Simulation summary

Task: estimate the r²SCAN result for SrMn3Cu2Bi4 (P-3m1).
Answer: calculated band gap 0.00 eV

Q: What does HSE06 give for AlYCs₂F₆ (No. 225)?
A: The calculated band gap is 4.31 eV.

Q: What does r²SCAN give for SrPt2ZnGa (I4mm)?
A: The calculated band gap is 0.00 eV.

Task: estimate the DD-r2SCANH with spin-orbit coupling result for LuOCl (R-3m).
Answer: calculated band gap 7.42 eV

Q: What does r²SCAN give for CsRuP₂O₈ (No. 12)?
A: The calculated band gap is 1.02 eV.

Q: What does HSE06 give for chromatite (CrCaO₄)?
A: The calculated band gap is 3.84 eV.

Q: What does r2SCANh give for PbLaO2Cl (P4/nmm)?
A: The calculated band gap is 3.47 eV.

Task: estimate the PBE result for CrMnLiF₆ (No. 146).
Answer: calculated band gap 1.97 eV